{"formula": "FLi3S", "sg": "Pm-3m, No. 221", "xc": "EOM-CCSD", "mean photon energy of the F-centre absorption band by equation-of-motion CCSD [eV]": 5.11, "lowest F-center absorption energy (EOM-CCSD) [eV]": 5.11, "F-centre absorption band splitting by equation-of-motion CCSD [eV]": 0.00}
{"formula": "rutile F2Mg", "sg": "P4_2/mnm, No. 136", "xc": "EOM-CCSD", "mean photon energy of the F-centre absorption band by equation-of-motion CCSD [eV]": 5.67, "lowest F-center absorption energy (EOM-CCSD) [eV]": 5.48, "F-centre absorption band splitting by equation-of-motion CCSD [eV]": 0.38}